We ran HSE06 ΔSCF on r2SCAN+rVV10 geometries on an O atom (in C4H9O2Sb; bonded to C and Sb; accepting an H bond from O; one of 2 alike) of the adsorbed product of the step O-Sb(OEt)2* + H → O-Sb(OEt)(OCHMe)* + H2 (earlier: Sb(OEt)3 binds at O-H and loses OEt as EtOH) on (101) face of alpha-cristobalite SiO2 carrying 4.9 hydroxyls per square nanometre as single silanols (coverage = 0.61/nm2) (remark: not checked against measurements; the product may have lower forms; less sure, as electrons probably drifted into a level that the hole pulls down) and found that its core-level O 1s binding-energy shift (relative to O bonded to C and Sb in gaseous Sb(OEt)3) is 0.21 eV.
When a complex of a calcium-on-zirconium substitution and a vacant oxygen site in monoclinic ZrO2 (#14) (charge 0, on the O site with 3 Zr at 2.05 to 2.16 Å, atom: O with 2 Zr at 1.98 to 2.08 Å and 1 Ca at 2.20 Å, 2.2 Å from the defect) is calculated with PBEsol ΔSCF on r2SCAN geometries (remark: such values missed their lab check), the O 1s XPS chemical shift vs. the equivalent site in the defect-free crystal is -0.53 eV and the O 1s XPS chemical shift vs. the mean of all oxygen sites in the defect-free crystal is -0.75 eV.
When an O atom (bonded to C, and to 2 Hf of the surface) of intact adsorbed HCOOH on amorphous HfO2 with 6.7 F per nm² (coverage 0.84 per nm²) is calculated with PBEsol ΔSCF on r2SCAN+rVV10 geometries (remark: not checked against measurements; one small patch, and a learned potential made the glass; the surface is metastable, as it has a lower form; at best metastable, as a reacted form is lower; a bond of the surface opens), the EB(O 1s) − EB(O 1s, O bonded to C in HCOOH gas) is 0.11 eV.
When an O atom (neighbours Ga at 1.86 Å (which has 3 O), Ga at 1.88 Å (5 O), Zn at 1.92 Å (5 O); 2.76 Å from the defect) at an O vacancy holding one H (charge -1; as H on metal; the missing O was bonded to 1 In, 2 Ga and 1 Zn; nearest metals Ga at 1.5 Å, Zn at 1.7 Å, In at 2.4 Å, Ga at 2.5 Å and Ga at 2.9 Å) in glassy InGaZnO4 is calculated with r2SCAN ΔSCF (remark: not checked against measurements; a learned potential made the glass; it may ionize in a larger cell; metals trap two of the electrons, and in HSE06 such forms are almost never as stable as charge +1; without the cell's charged background, about 0.2 eV higher per unit of positive charge), the ΔEB(O 1s) with respect to the pristine-film O average is -0.20 eV.
We ran r2SCAN ΔSCF on an O atom (neighbours Ga at 1.82 Å (which has 4 O), Zn at 1.91 Å (4 O), Ga at 1.92 Å (5 O)) in amorphous Ga-Zn mixed oxide with a molar Ga-to-Zn ratio of 5:1 (non-defective cell, melt-quench realization 4) (remark: not checked against measurements; a learned potential made the glass) and found that its ΔEB(O 1s) with respect to the pristine-film O average is -0.43 eV.
When a complex of an aluminum-on-zirconium substitution and a tantalum-on-hafnium substitution in ordered Hf0.5Zr0.5O2 (#7) (polar orthorhombic phase, Hf and Zr in alternate (001) planes, charge -2, atom: O with 1 Al at 1.92 Å, 1 Ta at 1.98 Å and 1 Zr at 2.21 Å, 1.9 Å from the defect) is calculated with r2SCAN ΔSCF (remark: such values missed their lab check), the O 1s XPS chemical shift vs. the equivalent site in the defect-free crystal is -0.06 eV, the O 1s XPS chemical shift vs. the mean of all oxygen sites in the defect-free crystal is -0.28 eV, the initial-state contribution to the O 1s core-level shift relative to the same site in the perfect crystal is 0.07 eV and the final-state contribution to the O 1s core-level shift relative to the same site in the perfect crystal is -0.13 eV.
When an O atom (of a hydroxyl; neighbours Zn at 1.91 Å (which has 4 O), Ga at 2.03 Å (5 O); H at 0.974 Å; 0.97 Å from the defect) at interstitial H (charge +1; as a hydroxyl; nearest metals Zn at 2.4 Å, Zn at 2.5 Å, Ga at 2.6 Å, Zn at 2.7 Å and Ga at 3.0 Å) in amorphous Ga-Zn oxide (Ga:Zn = 2:1) is calculated with HSE06 ΔSCF on r2SCAN geometries (remark: a learned potential made the glass; includes a lasting rearrangement of the glass; without the cell's charged background, about 0.2 eV higher per unit of positive charge), the ΔEB(O 1s) with respect to the pristine-film O average is 0.92 eV.
When an O atom (bonded to 3 Al at 1.77 to 1.83 Å; 4.0 Å from the defect's centre; 3.0 Å into the amorphous Al2O3 from the interface) at an O vacancy (charge +2; 2.6 Å into the amorphous Al2O3 from the interface) in a stack of non-crystalline Al2O3 on the (-201) plane of beta-phase Ga2O3 is calculated with HSE06 ΔSCF (remark: atoms' shifts narrowly missed their lab check; one small model of the interface; the glass has partly ordered; includes a wider rearrangement of the stack; includes this model's interface dipole), the total O 1s core-level shift referenced to the mean line of defect-free β-Ga2O3 is 1.56 eV.
When an O atom (bonded to H and C; donating an H bond to O) of intact adsorbed hexafluoroacetylacetone (enol) on amorphous Si2N2O (NH2: 1.7 nm⁻², OH: 3.4 nm⁻², NH: 3.4 nm⁻²) (coverage = 0.85/nm2) is calculated with PBEsol ΔSCF on r2SCAN+rVV10 geometries (remark: not checked against measurements; one small patch, and a learned potential made the glass; the surface is metastable, as it has a lower form; at best metastable, as a reacted form is lower), the core-electron binding-energy shift of O 1s relative to O bonded to H and C in Hhfac vapour is -2.71 eV.
When an O atom (in CHO2; bonded to C, and to 2 La of the surface; accepting an H bond from O) of the adsorbed product of the step OH* + HCOOH → O2CH* + H2O on hydroxylated (0001) slab of hexagonal La2O3 (OH coverage: 10.0 nm⁻²) (coverage = 0.83/nm2) is calculated with HSE06 ΔSCF on r2SCAN+rVV10 geometries (remark: its lab check passed, but had no case like this; one of several forms of this termination; the surface is metastable, as it has a lower form; the substrate's O line converged slowly; the product may have lower forms; a little less sure, as it converged slowly), the O 1s CLS relative to the substrate component is 3.85 eV.
We ran r2SCAN ΔSCF on r2SCAN+rVV10 geometries on an O atom (in C2HCoO2; bonded to C; one of 2 alike) of the adsorbed product of the step Si-H* + CoCp(CO)2 → Si-Co(CO)2* + CpH on Si(100)-(2×1), with one H on each dimer atom (coverage 0.85 per nm²) (remark: not checked against measurements; the product may have lower forms) and found that its core-level O 1s binding-energy shift (relative to O bonded to C in gaseous CoCp(CO)2) is -1.79 eV, its initial-state part of the O 1s shift (relative to O bonded to C in gaseous CoCp(CO)2) is 0.01 eV and its final-state (screening) part of the O 1s shift (relative to O bonded to C in gaseous CoCp(CO)2) is -1.80 eV.
When an O atom (in C3NiO3; bonded to C; one of 3 alike) of the adsorbed product of the step Ni(CO)4 → Ni(CO)3* + CO* on bare Cu(111) (coverage 1.14 per nm²) is calculated with PBEsol ΔSCF on r2SCAN+rVV10 geometries (remark: not checked against measurements; the product may have lower forms), the ΔBE(O 1s) vs. O bonded to C in Ni(CO)4(g) (adsorbate-free surface work function Φ added) is -2.93 eV.